DFT results

Formula	Symmetry	Case	Method	Remark	Result
InNbCN	P-6m2	-	DFT-PBEsol	-	formation energy 0.07 eV/atom
ordered MoSe<sub>1.5</sub>Te<sub>0.5</sub>	No. 2	P-1 chemical order, 41% hetero-pairs	DFT-r2SCAN	doubtful: it includes the strain energy of another functional's geometry	energy relative to the Pm order 7.104 meV/atom
Cd<sub>3</sub>GeO	No. 221	same cell size and shape as Ca<sub>3</sub>GeO	AM05	-	density of states within about 0.2 eV of the Fermi level 0.411 states/eV per atom
TiW<sub>2</sub>Mo<sub>4</sub>Al	No. 166	R-3m chemical order, 50% hetero-pairs	PET-OMat-S (machine-learned potential)	-	elastic constant C44 55.06 GPa; highest zone-centre vibration of the computed cell 312.5 cm⁻¹; energy relative to the R-3m order with 100% unlike pairs 13.58 meV/atom; Poisson's ratio (Hill average) 0.362; longitudinal speed of sound in a polycrystal 5.285 km/s; transverse speed of sound in a polycrystal 2.457 km/s
Sc<sub>4</sub>Ni<sub>3</sub>In	No. 166	-	PET-OMat-S (machine-learned potential)	-	elastic constant C44 28.24 GPa; Poisson's ratio (Hill average) 0.350; longitudinal speed of sound in a polycrystal 4.938 km/s; transverse speed of sound in a polycrystal 2.374 km/s; elastic Debye temperature 305.9 K
Ti<sub>5</sub>Nb	No. 38	uniaxial strain ∥ [001]: -2%	DFT-r2SCAN	-	longest distance from Nb to its first shell of neighbours 3.578 Å; mean transverse strain 0.739 %
TiNiGeSi	No. 31	-	MS2	-	density of states within about 0.2 eV of the Fermi level 0.285 states/eV per atom
Pt<sub>7</sub>Pb	No. 225	+2% equibiaxial strain in (110), other strain components zero	EAM (force field)	-	energy relative to the unstrained cell 12.16 meV/atom; mean in-plane stress, positive in tension 5.420 GPa
CoFe<sub>3</sub>	No. 166	-	LAK	-	density of states within about 0.2 eV of the Fermi level 0.302 states/eV per atom; mean Fermi velocity 6.518 10⁵ m/s; spin polarisation near the Fermi level -28.31 %; largest spin moment on one atom 2.728 μB
LiHfIrSn	F-43m	-	DFT-r2SCAN	-	lowest optical phonon at the zone centre (negative if imaginary) 148.0 cm⁻¹
CH<sub>3</sub>Cl	No. 36	at 3 gigapascals	r²SCAN+D3(BJ)	-	volume 9.6 Å³/atom
CoNiAgCu	No. 25	uniaxial strain ∥ [001]: -1%	DFT (LDA)	-	orbital moment of the most magnetic element 0.114 μB; energy relative to the unstrained cell 0.772 meV/atom; uniaxial stress, positive in tension -1.903 GPa